- HI on an amorphous HfO$_{2}$ film surface with [OH] = 6.7 nm⁻², coverage 0.84 per nm², intact: r2SCAN+rVV10 (remark: one small patch, and a learned potential made the glass; at best metastable, as a reacted form is lower in r2SCAN+rVV10) nearest nonbonded approach of adsorbate I to surface Hf 3.85 Å, maximum adsorption-induced I–H bond length change 0.010 Å